Simulation summary

CuPt-ordered In2SbAs in R3m (+1.2% biaxial strain in the (0001) plane) was studied in GGA-PBEsol, where its E_strain equals 2.635 meV atom⁻¹ and its average in-plane stress (tensile positive) equals 1.112 GPa.

monoclinic In2PAs in #8 (+1% strain applied along the [100] axis) was studied in GGA-PBE, where its E_strain equals 0.638 meV atom⁻¹ and its longitudinal stress in uniaxial tension (+) or compression (−) equals 0.739 GPa.

Within PET-MAD-S 1.6+D3(BJ) (machine-learned potential), Ga3AlO6 in Cm (+1.6% uniaxial strain along [010], other dimensions held) is found to have an E_strain of 2.838 meV atom⁻¹ and a longitudinal stress in uniaxial tension (+) or compression (−) of 5.541 GPa.

SnGeSe2 in R-3m (-2.4% biaxial strain in the (0001) plane) was studied in GGA-PBE, where its E_strain equals 8.157 meV atom⁻¹ and its average in-plane stress (tensile positive) equals -2.134 GPa.

monoclinic HfTiO4 in #8 (+2% strain applied along the [010] axis) was studied in GGA-PBE, where its E_strain equals 3.156 meV atom⁻¹ and its longitudinal stress in uniaxial tension (+) or compression (−) equals 3.746 GPa.

tetragonal Mg5Zn2O7 in #139 (-1.2% strain applied along the [001] axis) was studied in SevenNet-l3i5 (machine-learned potential), where its E_strain equals 0.868 meV atom⁻¹ and its longitudinal stress in uniaxial tension (+) or compression (−) equals -2.403 GPa.

hexagonal V2N (+0.5% strain applied along the [11-20] axis) was studied in PET-OMAD-S (machine-learned potential), where its E_strain equals 0.218 meV atom⁻¹ and its longitudinal stress in uniaxial tension (+) or compression (−) equals 1.473 GPa.

A 2D sheet of SnSb2Te4 (+1.5% in-plane biaxial strain) was studied in r2SCAN meta-GGA, where its E_strain equals 3.493 meV atom⁻¹ and its mean in-plane stress (σxx + σyy)/2 (negative in compression) equals 1.543 N/m.

Within GGA-PBE, rhombohedral CuAlTi2O6 in #146 (-1% strain applied along the [1-100] axis) is found to have an E_strain of 0.713 meV atom⁻¹ and a longitudinal stress in uniaxial tension (+) or compression (−) of -2.238 GPa.

Within GFN1-xTB (tight binding), hexagonal BAs in #194 (+1.5% strain applied along the [11-20] axis) is found to have an E_strain of 3.939 meV atom⁻¹ and a longitudinal stress in uniaxial tension (+) or compression (−) of 4.851 GPa.

orthorhombic AuTe2I in #51 ((001) biaxial strain, ε = -2%) was studied in GGA-PBEsol, where its E_strain equals 4.796 meV atom⁻¹ and its average in-plane stress (tensile positive) equals -1.265 GPa.

trigonal InGa2N3 in #156 (+2.25% shear deformation between [11-20] and [0001]) was studied in GGA-PBEsol, where its E_strain equals 1.279 meV atom⁻¹ and its τ_shear equals 1.443 GPa.